Calculated properties

Calculations on the Si adatom on Si-terminated C11b WSi2(101) (ideal cut, lowest-energy termination) with PBEsol (remark: not checked against measurements; this ideal face wouldn't be stable in equilibrium; may not be converged with the cell's size) yield an effective formation energy E_f,eff at T = 300 °C, referenced to the stoichiometric bulk of -0.43 eV.